Simulation summary

Formula	Space group	Theory	Calculated E$_g$ (direct) [eV]
monoclinic CHN$_5$O$_2$	P2$_1$	r2SCAN+rVV10	3.49
cubic Cs$_2$PaUS$_6$	Fm$\bar{3}$m	HSE06	1.60